Q: What does r2SCAN, harmonic give for Pd2Au [Pnma] (element: Au)?
A: The RMS displacement of Au along one axis at 298 K (r2SCAN) is 0.077 angstrom.